formula & symmetry & system & theory & remark & result \\
\hline
wurtzite ZnO & P63mc & Mn on Zn's site, charge +1, 4 unpaired electrons & HSE06 & from a small supercell, whose images affect the defect strongly & shortest Mn–O interatomic distance 1.86 Å; radial force constant of the shortest Mn–O pair 7.2 eV/Å²; d(Mn–O) for the 2nd–3rd nearest O atoms 1.90 Å; Mn–O stretching force constant for the 2nd to 3rd nearest O atoms 5.9 eV/Å²; distance between Mn and its 4th closest O neighbour 1.98 Å; Mn–O stretching force constant for the 4th nearest O atom 5.0 eV/Å² \\
rutile stannic oxide & P4₂/mnm, No. 136 & manganese at the tin position, neutral, 3 unpaired electrons & r2SCAN & - & Mn–O interatomic distance (4 closest O neighbours) 1.94 Å; stretching force constant between manganese and each of its 4 nearest oxygen atoms 4.3 eV/Å²; Mn–O distance (5th to 6th nearest O atoms) 1.96 Å; radial spring constant between manganese and the 5th to 6th closest oxygen atoms 2.9 eV/Å² \\